Calculated properties

| Compound | Space group | System | Theory | Remark | Substitution energy [eV] |
|---|---|---|---|---|---|
| Sc2GeS | R-3m | N substituting for S, 1 in 7 | LDA | doubtful: it includes the strain energy of another functional's geometry | 1.0 |